DFT-r2SCAN gives an O atom (bonded to 2 In and 2 Ga; 3.84 Å from the defect) at interstitial H (charge -1; as a hydroxyl; nearest metals Ga at 2.4 Å, Ga at 2.5 Å, Zn at 2.5 Å, Ga at 2.6 Å and In at 2.7 Å) in amorphous InGaZnO<sub>4</sub> generated with a cooling rate of 3 K/ps (remark: such values missed their lab check; a learned potential made the glass; metals trap two of the electrons, and in HSE06 such forms are almost never as stable as charge +1; includes a lasting rearrangement of the glass) a quadrupole coupling C_Q of ¹⁷O of -3.38 MHz and a field-gradient asymmetry η of 0.81.